First-principles data

RuMn3S8 [R-3] was studied in r²SCAN, where its density of states within about 0.4 eV of the Fermi level equals 0.147 states/eV per atom, its spin polarisation near the Fermi level equals -86.53 % and its largest spin moment on one atom equals 1.214 μB.
Within PET-MAD-S 1.6 (machine-learned potential), ZrTa4W3C8 [R3m] (-0.8% biaxial strain in the (0001) plane) is found to have a volume of 11.0 Å³ per atom.
Within GGA-PBE, CdZn5O6 [P3m1] (at 8 GPa) is found to have a volume of 12.4 Å³ per atom.
Within r²SCAN, NbMoCN [R3m] (-1% biaxial strain in the (0001) plane) is found to have a density of states within about 0.2 eV of the Fermi level of 0.354 states/eV per atom and a mean Fermi velocity of 5.622 10⁵ m/s.
Nb2RuPt [P4/mmm] was studied in r2SCAN+rVV10, where its mean Fermi velocity equals 4.548 10⁵ m/s.
Within r²SCAN, Ba2PbSn3O9 [P4/mmm] (at 5 GPa) is found to have a volume of 13.6 Å³ per atom.
Within DFT-LDA, Ge2Ga2Te5 [P-3m1] is found to have a formation energy of -0.14 eV per atom.
KScZr2O6 [Pmm2] was studied in optB86b-vdW (remark: doubtful), where its hole mass (harmonic mean over directions) equals 1.984 m_e.